[HSE] Na4TlI5(010) surface (No. 71), film 9.9 angstroms in thickness: electron affinity χ = 2.10 eV
[GGA-PBEsol] TaNiGe(001) surface (No. 62), film 10.7 angstroms in thickness: electron work function = 4.31 eV
[r²SCAN] HfIn2 (No. 123), neutral Hf self-interstitial (Hf_i), 24-atom supercell: max. displacement of host atoms = 0.221 Å
[PET-OMat-S+D3(BJ) (machine-learned potential)] InGa2Te2Se (Cm): heat of formation = -0.35 eV atom⁻¹